Calculated properties

Mo4CaBaO8 (Amm2, No. 38), +3.6% axial strain in the [001] direction by r2SCAN meta-GGA => cell length a 10.06 Å, lattice parameter b 3.344 Å, lattice constant c 10.03 Å, density 6.785 g cm⁻³, average nearest-neighbor distance ⟨dNN⟩ 2.121 Å, shortest bond length from Ca to its first coordination sphere 2.388 Å
CuRhTi4 (Cmmm, No. 65) by r2SCAN meta-GGA => cell length a 4.285 Å, lattice parameter b 9.941 Å, lattice constant c 4.285 Å, density 6.512 g cm⁻³, average nearest-neighbor distance ⟨dNN⟩ 2.672 Å